DFT results

amorphous Si₃N₄ surface with 4.3 NH₂ nm⁻² and 4.3 NH nm⁻², reaction N-H* + Ru(tmm)(CO)3 → N-Ru(CO)3(tmm·H)* (Ru(tmm)(CO)3 = tricarbonyl(trimethylenemethane)ruthenium) at a full inhibitor layer of acetic acid (bound by AcOH + NH2* → C2H3O2* + NH3; 4.3 per nm²), less one molecule per cell,, 1.16 nm² cell, gas at 10 Pa; transition-state theory on ωB97M-V//r2SCAN+rVV10 (remark: not checked against measurements; from a constrained structure, not a true saddle; its edge-sharing tetrahedra may be unusually reactive; one patch of a glass that a learned potential made; the product can fall back, so it assumes a further step that takes 1 s; the slab has a lower form; the true top may be higher; with estimated vibrations); log10 of the net rate per site in s⁻¹, ignoring competing reactions (150 °C) -17.2; log10 of the net rate per site in s⁻¹, ignoring competing reactions (250 °C) -16.5; log10 of the net rate per site in s⁻¹, ignoring competing reactions (350 °C) -16.0
amorphous Al2O3 with 7.2 OH per nm², reaction O-H* + MoO2Cl2 → O-MoO2Cl* + HCl at a full inhibitor layer of dichlorodimethylsilane (bound by SiMe2Cl2 + H* → SiC2H6Cl* + HCl; 3.6 per nm²), 1.11 nm² cell, gas at 10 Pa; transition-state theory on rev-vdW-DF2//r2SCAN+rVV10 (remark: not checked against measurements; one patch of a glass that a learned potential made; the slab has a lower form; with estimated vibrations); log10 of the net rate per site in s⁻¹, ignoring competing reactions (250 °C) -22.8; log10 of the net rate per site in s⁻¹, ignoring competing reactions (400 °C) -17.8; log10 of the net rate per site in s⁻¹, ignoring competing reactions (550 °C) -14.5
amorphous SiO2 with 4.1 OH per nm², reaction O-H* + HfCl4 → O-HfCl3* + HCl at a full inhibitor layer of bis(dimethylamino)dimethylsilane (bound by SiMe2(NMe2)2 + H* → SiC4H12N* + C2H7N; 2.1 per nm²), 1.45 nm² cell, gas at 10 Pa; transition-state theory on ωB97M-V//r2SCAN+rVV10 (remark: not checked against measurements; from a constrained structure, not a true saddle; one patch of a glass that a learned potential made; the slab has a lower form; the top may be a constrained point on the way into the layer; with estimated vibrations); log10 of the net rate per site in s⁻¹, ignoring competing reactions (150 °C) 4.1; log10 of the net rate per site in s⁻¹, ignoring competing reactions (250 °C) 4.1; log10 of the net rate per site in s⁻¹, ignoring competing reactions (350 °C) 4.0
bare Cu(111), reaction SiMe2(NMe2)2 → C6H17N2Si* + H* (by C-H scission; SiMe2(NMe2)2 = bis(dimethylamino)dimethylsilane), 0.88 nm² cell, gas at 10 Pa; transition-state theory on r2SCAN+rVV10 (remark: this method missed its lab check on sticking probabilities; assumes that the H is carried off); log10 of the net rate per site in s⁻¹, ignoring competing reactions (150 °C) 0.8; log10 of the net rate per site in s⁻¹, ignoring competing reactions (250 °C) 0.5; log10 of the net rate per site in s⁻¹, ignoring competing reactions (350 °C) 0.3; log10 of the net rate per site in s⁻¹, ignoring competing reactions (450 °C) 0.2
AlN(0001), with NH2 on three in four of the top Al atoms and NH3 on the rest, reaction N-H* + Ru(dmpd)2 → N-Ru(dmpd)* + Hdmpd (Ru(dmpd)2 = bis(2,4-dimethylpentadienyl)ruthenium), 1.00 nm² cell, gas at 10 Pa; transition-state theory on optB88-vdW//r2SCAN+rVV10 (remark: r2SCAN+rVV10 missed its lab check on sticking probabilities; a lower path may exist; an upper limit; the polar slab has an unscreened field); log10 of the net rate per site in s⁻¹, ignoring competing reactions (150 °C) -20.9; log10 of the net rate per site in s⁻¹, ignoring competing reactions (250 °C) -17.1; log10 of the net rate per site in s⁻¹, ignoring competing reactions (350 °C) -14.5; log10 of the net rate per site in s⁻¹, ignoring competing reactions (450 °C) -12.5
bare (0001) face of ruthenium, reaction [C4H11O3P]* + Ru(dmbd)(CO)3 → [C4H11O3P]Ru(dmbd)(CO)2* + CO (Ru(dmbd)(CO)3 = tricarbonyl(2,3-dimethylbutadiene)ruthenium) at a full inhibitor layer of butylphosphonic acid (bound by BuPO3H2 → PC4H10O3* + ½ H2; 5.7 per nm²), 1.57 nm² cell, gas at 10 Pa; transition-state theory on r2SCAN+rVV10 (remark: not checked against measurements; from a constrained structure, not a true saddle; the final products' energy is unknown; the reference layer relaxed to a lower form; with estimated vibrations); log10 of the net rate per site in s⁻¹, ignoring competing reactions (150 °C) -81.1; log10 of the net rate per site in s⁻¹, ignoring competing reactions (250 °C) -66.2; log10 of the net rate per site in s⁻¹, ignoring competing reactions (350 °C) -56.0
a-Ta₂O₅ with a surface OH coverage of 4.7 per nm², reaction [C5H7O2]* + Hf(NMe2)4 → NMe2* + [C5H7O2]Hf(NMe2)3* (Hf(NMe2)4 = tetrakis(dimethylamido)hafnium) at a full inhibitor layer of acetylacetone (enol) (bound by Hacac + OH* → C5H7O2* + H2O; 3.1 per nm²), less one molecule per cell,, 1.27 nm² cell, gas at 10 Pa; transition-state theory on ωB97M-V//r2SCAN+rVV10 (remark: not checked against measurements; from a constrained structure, not a true saddle; one patch of a glass that a learned potential made; other bonds change too; the product can fall back, so it assumes a further step that takes 1 s; the slab has a lower form; with estimated vibrations); log10 of the net rate per site in s⁻¹, ignoring competing reactions (150 °C) 3.8; log10 of the net rate per site in s⁻¹, ignoring competing reactions (250 °C) 0.2; log10 of the net rate per site in s⁻¹, ignoring competing reactions (350 °C) -3.0
model native oxide of Mo: a-MoO₃, 4.1 OH nm⁻², reaction HfI4 → HfI3* + I*, 1.46 nm² cell, gas at 10 Pa; transition-state theory on r2SCAN+rVV10 (remark: this method missed its lab check on sticking probabilities; a higher saddle may lie on the way; includes a rearrangement of the surface; no saddle was found; one patch of a glass that a learned potential made; the path is probably at a poor site; the product can fall back, so it assumes a further step that takes 1 s); log10 of the net rate per site in s⁻¹, ignoring competing reactions (150 °C) -2.9; log10 of the net rate per site in s⁻¹, ignoring competing reactions (250 °C) -2.7; log10 of the net rate per site in s⁻¹, ignoring competing reactions (350 °C) -4.3; log10 of the net rate per site in s⁻¹, ignoring competing reactions (450 °C) -5.6
bare TiN(100) slab, reaction PhPO3H2 → C6H6O3P* + H* (by O-H scission, with the H going to the surface's N; PhPO3H2 = phenylphosphonic acid), 1.16 nm² cell, gas at 10 Pa; transition-state theory on rev-vdW-DF2//r2SCAN+rVV10 (remark: this method missed its lab check on sticking probabilities; an upper limit; no saddle was found); log10 of the net rate per site in s⁻¹, ignoring competing reactions (150 °C) 4.3; log10 of the net rate per site in s⁻¹, ignoring competing reactions (250 °C) 4.3; log10 of the net rate per site in s⁻¹, ignoring competing reactions (350 °C) 4.2; log10 of the net rate per site in s⁻¹, ignoring competing reactions (450 °C) 2.7
bare (110) face of molybdenum, reaction C4H10O3P* → C4H10O2P* + O* at a full inhibitor layer of butylphosphonic acid (bound by BuPO3H2 → PC4H10O3* + ½ H2; 5.9 per nm²), 1.54 nm² cell; transition-state theory on r2SCAN+rVV10 (remark: this method missed its lab check on layers' densities and losses; a structure isn't fully relaxed; faster ways of decomposing weren't searched; other bonds change too; the product can fall back, so it assumes a further step that takes 1 s; the products may lie far above their lowest places); log10 of the net rate per site in s⁻¹, ignoring competing reactions (150 °C) -7.7; log10 of the net rate per site in s⁻¹, ignoring competing reactions (250 °C) -3.7; log10 of the net rate per site in s⁻¹, ignoring competing reactions (350 °C) -1.4; log10 of the net rate per site in s⁻¹, ignoring competing reactions (450 °C) -1.0
aminated m-HfO₂(001) slab carrying bridge-bonded NH₂ (3.8 nm⁻²) and bridge-bonded OH (3.8 nm⁻²), reaction NH2* + aniline → NHPh* + NH3, 1.06 nm² cell, gas at 10 Pa; transition-state theory on HSE06-D3(BJ)//r2SCAN+rVV10 (remark: r2SCAN+rVV10 missed its lab check on sticking probabilities; the slab has a lower form); log10 of the net rate per site in s⁻¹, ignoring competing reactions (150 °C) 1.6; log10 of the net rate per site in s⁻¹, ignoring competing reactions (250 °C) 1.2; log10 of the net rate per site in s⁻¹, ignoring competing reactions (350 °C) 0.9; log10 of the net rate per site in s⁻¹, ignoring competing reactions (450 °C) 0.7
bare (110) face of tungsten, reaction C6H18NSi2* + H2O → SiMe3(NHSiMe3) + OH* at a full inhibitor layer of hexamethyldisilazane (bound by SiMe3(NHSiMe3) → Si2C6H18N* + ½ H2; 2.0 per nm²), 1.48 nm² cell, gas at 10 Pa; transition-state theory on rev-vdW-DF2//r2SCAN+rVV10 (remark: r2SCAN+rVV10 missed its lab check on layers' densities and losses; a higher saddle may lie on the way; includes a rearrangement of the surface; some of the layer's molecules broke further as it was packed; the loss may only thin the layer); log10 of the net rate per site in s⁻¹, ignoring competing reactions (150 °C) 0.3; log10 of the net rate per site in s⁻¹, ignoring competing reactions (250 °C) 0.8; log10 of the net rate per site in s⁻¹, ignoring competing reactions (350 °C) 1.2; log10 of the net rate per site in s⁻¹, ignoring competing reactions (450 °C) 1.5
Cu₂O(100) with 5.6 bridging OH/nm² (model of native copper oxide), reaction Hf(NMe2)4 → Hf(NMe2)3* + NMe2* (Hf(NMe2)4 = tetrakis(dimethylamido)hafnium) at a full inhibitor layer of 3-hexyne (bound by hexyne + H* → C6H11*; 2.8 per nm²), 1.43 nm² cell, gas at 10 Pa; transition-state theory on rev-vdW-DF2//r2SCAN+rVV10 (remark: not checked against measurements; a higher saddle may lie on the way; a product has no bond to the surface, and might desorb; a surface atom is drawn up, over an unknown barrier; an unconfirmed saddle; the product can fall back, so it assumes a further step that takes 1 s; with estimated vibrations); log10 of the net rate per site in s⁻¹, ignoring competing reactions (150 °C) -31.1; log10 of the net rate per site in s⁻¹, ignoring competing reactions (250 °C) -27.0; log10 of the net rate per site in s⁻¹, ignoring competing reactions (350 °C) -25.5
hydroxylated monoclinic ZrO₂ (-111) surface with a bridging OH density of 4.5 nm⁻², reaction C4H12NOSi* + H2 → C4H13NOSi + H* at a full inhibitor layer of bis(dimethylamino)dimethylsilane (bound by SiMe2(NMe2)2 + H* → SiC4H12N* + C2H7N; 2.3 per nm²), 1.33 nm² cell, gas at 10 Pa; transition-state theory on optB88-vdW//r2SCAN+rVV10 (remark: r2SCAN+rVV10 missed its lab check on layers' densities and losses; a higher saddle may lie on the way; other bonds change too; with estimated vibrations); log10 of the net rate per site in s⁻¹, ignoring competing reactions (150 °C) -24.8; log10 of the net rate per site in s⁻¹, ignoring competing reactions (250 °C) -18.3; log10 of the net rate per site in s⁻¹, ignoring competing reactions (350 °C) -13.9; log10 of the net rate per site in s⁻¹, ignoring competing reactions (450 °C) -10.8
a-TiO₂ with a surface OH coverage of 4.1 per nm², reaction O-H* + MoOCl4 → O-MoOCl3* + HCl, 1.46 nm² cell, gas at 10 Pa; transition-state theory on ωB97M-V//r2SCAN+rVV10 (remark: r2SCAN+rVV10 missed its lab check on sticking probabilities; a lower path may exist; one patch of a glass that a learned potential made; with estimated vibrations); log10 of the net rate per site in s⁻¹, ignoring competing reactions (150 °C) 4.1; log10 of the net rate per site in s⁻¹, ignoring competing reactions (250 °C) 3.7; log10 of the net rate per site in s⁻¹, ignoring competing reactions (350 °C) 3.1; log10 of the net rate per site in s⁻¹, ignoring competing reactions (450 °C) 2.5
amorphous Si₂N₂O substrate exposing 1.7 NH₂, 3.4 OH and 3.4 NH sites per square nanometer, reaction N-H* + SiH3Cl → N-SiH3* + HCl, 1.18 nm² cell, gas at 10 Pa; transition-state theory on HSE06-D3(BJ)//r2SCAN+rVV10 (remark: r2SCAN+rVV10 missed its lab check on sticking probabilities; its edge-sharing tetrahedra may be unusually reactive; one patch of a glass that a learned potential made; the adsorbed by-product has given its proton to another atom; the saddle may be that of another motion; the slab has a lower form); log10 of the net rate per site in s⁻¹, ignoring competing reactions (150 °C) -2.6; log10 of the net rate per site in s⁻¹, ignoring competing reactions (250 °C) -2.1; log10 of the net rate per site in s⁻¹, ignoring competing reactions (350 °C) -1.8; log10 of the net rate per site in s⁻¹, ignoring competing reactions (450 °C) -1.6
amorphous WO₃ with 4.1 OH/nm² (model of the native oxide on W), reaction O-[C4H13NSi]* + MoO2Cl2 → O-MoOCl2(O[C4H13NSi])* at a full inhibitor layer of bis(dimethylamino)dimethylsilane (bound by SiMe2(NMe2)2 + 2 H* → SiC4H13N* + C2H7N; 2.0 per nm²), less one molecule per cell,, 1.46 nm² cell, gas at 10 Pa; transition-state theory on optB88-vdW//r2SCAN+rVV10 (remark: not checked against measurements; one patch of a glass that a learned potential made; the product can fall back, so it assumes a further step that takes 1 s; with estimated vibrations); log10 of the net rate per site in s⁻¹, ignoring competing reactions (250 °C) -11.7; log10 of the net rate per site in s⁻¹, ignoring competing reactions (400 °C) -12.2; log10 of the net rate per site in s⁻¹, ignoring competing reactions (550 °C) -12.5
CoSi₂(111) (bare, Si-Co-Si termination), reaction BuSH → C4H8* + HS* + H* (in which further bonds part too; BuSH = butanethiol), 1.10 nm² cell, gas at 10 Pa; transition-state theory on optB88-vdW//r2SCAN+rVV10 (remark: r2SCAN+rVV10 missed its lab check on sticking probabilities; a by-product's leaving isn't counted; a structure isn't fully relaxed; other bonds change too; the product can fall back, so it assumes a further step that takes 1 s; with estimated vibrations); log10 of the net rate per site in s⁻¹, ignoring competing reactions (150 °C) -0.1; log10 of the net rate per site in s⁻¹, ignoring competing reactions (250 °C) -2.7; log10 of the net rate per site in s⁻¹, ignoring competing reactions (350 °C) -4.6; log10 of the net rate per site in s⁻¹, ignoring competing reactions (450 °C) -5.9